First-principles data

NbSnSe2Te2 in P2/m, on the lattice of NbPtSe2Te2
functional: LDA
remark: doubtful: it relaxed to a cell whose proportions differ from the given one's by over 8%
density of states within about 0.2 eV of the Fermi energy: 0.471 states/eV per atom